Calculated properties

hybrid DFT (HSE06) gives the Sn(Al) defect in Al7BN8 (Cm) (an ordered alloy, on the 4b site with 4 N neighbours at a mean 1.90 Å) (remark: a charge may not be stable; the host's gap may be too narrow; this method missed its lab check) a donor level (0/1+) above Ev of 3.82 eV, a donor level (0/1+) below Ec of 1.24 eV, an acceptor level (1−/0) above Ev of 3.87 eV and an acceptor level (1−/0) below Ec of 1.19 eV.

DFT (r2SCAN) gives an H atom (of a hydroxyl; nearest O at 0.990 and 1.70 Å; its O has Zn at 1.94 Å (which has 4 O), In at 2.11 Å (5 O)) at interstitial H (charge +1; as a hydroxyl; nearest metals Zn at 2.5 Å, In at 2.6 Å, Ga at 2.9 Å, Zn at 2.9 Å and Zn at 3.1 Å) in amorphous InGaZnO4 cooled from the melt at 3 K/ps (remark: such values missed their lab check, which had only other elements; a learned potential made the glass; includes a lasting rearrangement of the glass) a NQCC C_Q for ²H of 0.214 MHz and an asymmetry parameter of the nuclear quadrupole interaction of 0.04.

rev-vdW-DF2//r2SCAN+rVV10 gives the reaction MoO2Cl2 → MoO2Cl* + Cl* at a full inhibitor layer of dichlorodimethylsilane (bound by SiMe2Cl2 → SiC2H6* + 2 Cl*; 2.0 per nm²), less one molecule per cell, on clean (110) surface of tungsten (1.48 nm² cell) (remark: not checked against measurements) a ΔE_rxn (separated reactants → adsorbed products) of -4.11 eV.

CCSD(T)//ωB97X-D3(BJ) gives the gas-phase dissociation BH2(vinyl) → BH(vinyl) + H (remark: not checked against measurements) an energy required to break the bond at T = 0 K of 4.44 eV.

harmonic transition-state theory on r2SCAN+rVV10//rev-vdW-DF2 predicts that Al(CH3CH(CH2)CH3)3F* → Al(CH3CH(CH2)CH3)2F* + CH3CH(CH2)CH3* on the Al/Ir-terminated IrAl(110) surface (remark: the same calculation in rev-vdW-DF2 missed its lab check on barriers; a bond is so stretched that an adsorbate may be little more than its pieces; the barrier may be far too high, as the path may not begin at the reactant's lowest pose; the path may not begin at the reactant's pose) has a base-10 logarithm of the forward reaction rate constant in s⁻¹ at 200 °C of 4.9, a base-10 logarithm of the forward reaction rate constant in s⁻¹ at 300 °C of 6.4, a base-10 logarithm of the forward reaction rate constant in s⁻¹ at 400 °C of 7.4 and a log₁₀(k_−1/s⁻¹), reverse step, per site with θ = 1 for each reacting adsorbate, T = 300 °C of -5.7.

PBEsol ΔSCF on r2SCAN geometries predicts that an O atom (bonded to 2 Ti at 1.76 to 2.13 Å and 1 Hf at 2.09 Å; 3.1 Å from the defect's centre; 2.0 Å into the monoclinic HfO2(010) from the electrode's outer plane) at Si on Hf's site (3.4 Å into the monoclinic HfO2(010) from the electrode's outer plane) in a stack of stack of HfO2 (monoclinic, (010) orientation) between TiN(001) electrodes with its oxygen content raised by 7.5 atoms/nm² (remark: atoms' shifts narrowly missed their lab check; one small model of the interface) has an O 1s core-level shift relative to the same atom in the defect-free structure of 0.07 eV, an O 1s core-level shift in the initial-state approximation, with respect to the same atom in the absence of the defect of 0.25 eV and an O 1s ΔBE, final-state part (with defect minus without, same atom) of -0.18 eV.

DFT-LDA predicts that wurtzite AlN with 4.17% Dy on the cation sublattice (stress-free, one quasi-random Al46Dy2N48 cell, single domain) (remark: not checked against measurements) has a stiffness tensor element c11 of 371 GPa, a stiffness tensor element c12 of 143 GPa, a stiffness tensor element c13 of 117 GPa, a stiffness tensor element c33 of 344 GPa and a stiffness tensor element c44 of 108 GPa.

RPBE on r2SCAN geometries gives Co on Ti's site in TiC (Fm-3m) (remark: not checked against measurements) a solution energy of Co relative to bulk Co and bulk Ti of 4.08 eV.

ωB97X-D3(BJ) predicts that gaseous Ni(OMe)2 (name: dimethoxonickel) has a central atom–ligand distance d(Ni–O) of 1.713 Å and an O–Ni–O valence angle of 180 degrees.

r2SCAN with HSE06 band edges predicts that the H(i) defect in WO3 (P21/c) (in the growth that favours it most, with chemical potentials relative to the elements of -0.71 eV for H) (remark: a lower state may be missing; not checked against measurements) has an energy of formation for net charge +1 with the electron chemical potential at the VBM of -2.50 eV and a formation energy with the Fermi level at midgap of -0.95 eV.

r2SCAN+rVV10 predicts that the reaction SiH2Cl2(g) → SiH2Cl* + Cl* (dissociative adsorption) at two neighbouring rebonded atoms at a step's foot (bare Ge and bare Ge) on stepped Si(001)-(2×1) with rebonded SB steps, H-terminated except at the reaction site (4.73 nm² cell) (remark: not checked against measurements) has an adsorption energy of the reactant before it reacts (negative values mean binding) of -0.42 eV and an E_rxn (product vs. separated reactants) of -1.87 eV.

r2SCAN+rVV10 gives a polar orthorhombic Hf0.5Zr0.5O2(111) thin film (space group Pca2_1) with platinum (111) top and bottom electrodes shorted together (4 cation planes thick, ordered alloy, fcc Pt strained to fit the film, abrupt single-domain model, polarization counted from cubic fluorite, at the interface that the polarization points away from) (remark: not checked against measurements; an electrode reconstructed) an interfacial Zr–Pt contact density (Zr in the film, Pt in the electrode) of 11.0 per nm², a d_min(Zr_film–Pt_electrode) of 3.08 Å and a mean contact distance between the film's zirconium and the electrode's platinum atoms of 3.41 Å.

hybrid DFT (HSE06) predicts that a silicon monovacancy near the interface of SiO2 with the (110) face of silicon (2.9 Å into the Si from interface 1, at a site bonded to 4 Si) (remark: one site in one model) has a net spin polarization N↑ − N↓ in charge state +1 of 1 Bohr magnetons, a nearest Si–Si spacing across the vacancy for q = +1 of 2.79 Å and a maximum Hirshfeld spin moment on a single atom (Si), charge state +1 of 0.35 Bohr magnetons.

DFT (r2SCAN) gives interstitial H (charge +1) in amorphous In-Ga-Zn-O (In:Ga:Zn = 3:1:2) (remark: not checked against measurements; a learned potential made the glass; without the cell's charged background, about 0.2 eV higher per unit of positive charge; with the core hole its sign may differ; some sites aren't minima in HSE06; some sites include a lasting rearrangement of the glass) an initial-state O 1s ⟨EB(with defect) − EB(without defect)⟩ over the same non-OH O atoms within 4 Å of the defect (average of 22 sites) of 0.07 eV, an initial-state O 1s binding energy shift (averaged over non-hydroxyl O within 4 Å of the defect, relative to the same atoms in the defect-free structure, minimum of 22 sites) of -0.08 eV and an initial-state O 1s binding energy shift (averaged over non-hydroxyl O within 4 Å of the defect, relative to the same atoms in the defect-free structure, maximum of 22 sites) of 0.26 eV.

ωB97M-V//ωB97X-D3(BJ) gives a ligand-exchange intermediate for TaF5(g) + TiCl4(g) → TaClF4(g) + TiCl3F(g) (singlet, with both the old and the new bonds) (remark: not checked against measurements) a ΔH_298 with respect to the isolated reactants of -53.0 kJ/mol.

LC-ωPBE-D3(BJ)/SMD//B3LYP-D4 with no outer waters gives C3H3N2⁻ binding to [Ru(H2O)6]³⁺ in water (giving [Ru(C3H4N2)(OH)(H2O)4]²⁺ + H2O) (ligand, in any protonation state: pyrazole) (remark: the same calculation in ωB97M-V/SMD missed its lab check; the method's mean absolute error on like measurements is 8.8 log units) a log K for binding at 25 °C of 35.8.

r2SCAN molecular dynamics gives a recoiling Si atom in Si (Fd-3m) (bonded to 4 Si, 144-atom cell at 0 K, kicked along [-1 -0.48 0.9], 16° from pointing at a bonded neighbour, on a line that passes 0.7 Å from the Si atom 2.3 Å ahead, one trajectory after a recoil of 14.3 eV) a recoil atom displacement after 37.01 fs of 1.34 Å, a recoil atom displacement after 54.6 fs of 1.56 Å and a recoil atom displacement after 86.21 fs of 1.76 Å.

r2SCAN on r2SCAN+rVV10 geometries gives an O atom (in O4Ru; bonded to Ru, and to Si and Ti of the surface; one of 4 alike) of reacted RuO4 (split into O3Ru (on Si and Ti) and O (on Si and Ti)) on bare (001) surface of C54-TiSi2 (coverage 0.64 per nm²) (remark: the thin slab distorts; the surface is metastable, as it has a lower form; other products may be lower) a ground-state partial charge on O from Bader analysis of -1.35 e, an atoms-in-molecules (AIM) charge on O with the core vacancy present and its charge counted of -0.88 e, a screening electrons gained by the adsorbate with the core hole (Bader count, which overstates charge transfer) of 0.60 and a range (max − min) of O 1s shifts over like atoms in the initial-state approximation of 0.21 eV.

PBEsol ΔSCF on r2SCAN+rVV10 geometries predicts that a Zr atom (in C7H13N2Zr; bonded to 2 N and 5 C, and to O of the surface) of the adsorbed product of the step O-Zr(C5H5)(NMe2)2* + NH3 → O-Zr(C5H5)(NH2)(NMe2)* + HNMe2 (earlier: ZrCp(NMe2)3 binds at O-H and loses NMe2 as HNMe2) on α-cristobalite SiO2(101) with 4.9 single silanols per nm² (coverage 0.61 per nm²) (remark: its lab check passed, but had no case like this; its calibration, in a metal, may not carry over; the product may have lower forms; less sure for a transition metal in a compound) has an EB(Zr 3d5/2) (adsorbate-free surface E_vac = 0, calibrated to one experimental line) of 186.22 eV.

rev-vdW-DF2 on r2SCAN+rVV10 geometries predicts that one N atom on free-standing pristine monolayer h-BN (remark: r2SCAN+rVV10 missed the one such barrier measured; bonds of the sheet break open; changing places with one of the sheet's atoms may be far easier; changing places with one of the sheet's atoms is probably far easier; partly strain, at r2SCAN+rVV10's lattice constant) has an energy of the membrane-crossing transition state relative to the separated atom and sheet of 1.76 eV and an energy relative to ½ N2 (at the transition state for passing through) of 6.88 eV.

transition-state theory on r2SCAN+rVV10 predicts that the reaction Si-O + NH3 → Si-NH2 + H-O of one molecule with one Si-O bond in methyl-terminated OSG (SiCOH) with Me/Si = 1.0 (Si22C22O33H66 cell) (at one 1.65 Å bond picked for a low transition state and for a low product, with the attacked Si bonded to 3 O and 1 C, and the leaving O to 2 Si at an angle of 128° to the bond) (remark: not checked against measurements; the glass is a bond-switching model; no tunnelling or back reaction) has a common logarithm of the preexponential factor A in s⁻¹ (T = 25 °C, zero-point contribution included) of 11.2, a log10 of the reaction rate constant k in s⁻¹ at 400 °C, starting from the molecular precursor state beside the bond of 2.2, a common logarithm of the rate per bond in s⁻¹ at sorption equilibrium with 1 bar of gas at 400 °C of -2.7, a common logarithm of the preexponential factor A in s⁻¹ (T = 400 °C, zero-point contribution included) of 11.1, a log10 of the reaction rate constant k in s⁻¹ at 900 °C, starting from the molecular precursor state beside the bond of 5.9 and a common logarithm of the rate per bond in s⁻¹ at sorption equilibrium with 1 bar of gas at 900 °C of 0.6.

LDA on r2SCAN+rVV10 geometries gives a free-standing (201) slab of antipolar orthorhombic (Pbca) ZrO2 with 8 cation layers (indexed on a 10.1 × 5.3 × 5.1 Å cell, with 3 H2O taken up on each face per 75 Å² cell) (remark: not checked against measurements) a relative energy (references: bulk monoclinic P21/c and free H2O, 0 K) of 144.6 meV per cation and an energy of the parent bulk crystal relative to the bulk monoclinic (P21/c) phase of 26.4 meV per cation.

DFT (PBEsol) gives zinc blende AlN with B on 12.5% of the cation sites and Y on 12.5% of the cation sites (stress-free, one quasi-random Al36B6Y6N48 cell) (remark: the same calculation in HSE06 missed its lab check) a theoretical E_gap (counting any defect levels) of 2.21 eV.

r2SCAN-D4//ωB97X-D3(BJ) predicts that the gas-phase dissociative ionization e⁻ + W(vinyl)Cl5 → WCl5 + C2H3⁺ + 2 e⁻ (remark: not checked against measurements) has a thermodynamic energy threshold E_thr at 0 K of 10.22 eV.

r2SCAN+rVV10 gives the reaction Ge-H* + Sn(NMe2)4 → Ge-Sn(NMe2)3* + HNMe2 (ligand exchange on a hydrogen-ended surface) on Ge(100)-(2×1):H, one H per surface dimer atom (1.28 nm² cell) (remark: not checked against measurements) an Ea (relative to the adsorbed state) of 0.18 eV, an ETS − E(separated reactants) of -0.54 eV, a reverse activation energy from the adsorbed products of 1.13 eV and an overall energy barrier including desorption (largest rise from any state to a later one) of 0.30 eV.

optB88-vdW//r2SCAN+rVV10 gives the reaction [C2H5S]* + HfCl4 → Cl* + [C2H5S]HfCl3 at a full inhibitor layer of diethyl sulfide (bound by Et2S → C2H5S* + C2H5*; 2.5 per nm²) on clean (0001) surface of ruthenium (1.57 nm² cell) (remark: not checked against measurements; the separated products may be too high) a reaction energy between isolated reactants and isolated products of 0.95 eV.

ωB97M-V//ωB97X-D3(BJ) predicts that gaseous HfCl3(PH3) (name: trichloro(phosphine)hafnium) (remark: not checked against measurements; a ground state's spin is unsure) has an electron affinity (adiabatic) of 1.04 eV.

DFT (r2SCAN) gives nickeline (NiAs) (remark: the lattice has imaginary phonons at 295 K in one or more functionals) an a of 3.6034 Å and a c of 5.0113 Å. In experiments on NiAs (P63/mmc), a = 3.62, c = 5.05 Å (NiAs type (B8)).

hybrid DFT (HSE06) predicts that Ge on Si's site in 3C-SiC (F-43m) (in its lowest form at each charge) (remark: not checked against measurements) has an Ω_rel at q = 0 of 3.0 Å³, a slope of the defect formation energy versus biaxial strain in the (001) plane (tensile positive) for charge state 0 of -57 meV/% and a formation energy change per unit tensile strain under [110] uniaxial stress, defect charge 0 of -30 meV/%.

vdW-DF2 predicts that pyridine* on clean Ta(110) (coverage 0.81 per nm², intact) (remark: the same calculation in r2SCAN+rVV10 missed its lab check) has an E_ads (negative for stable adsorption) of -1.55 eV.

CCSD(T)//ωB97X-D3(BJ) predicts that dissociative electron attachment to gas-phase LaFCl2 yielding LaCl2⁻ + F (remark: not checked against measurements) has a thermodynamic energy threshold E_thr at 0 K of 5.35 eV.

CCSD(T)//PBE0-D3(BJ) predicts that the gas-phase reaction Ir(EtCp)(chd) → Ir(EtCp) + chd (chd: 1,3-cyclohexadiene) (remark: not checked against measurements) has a bond dissociation energy at 298 K (as an enthalpy) of 469.5 kJ/mol.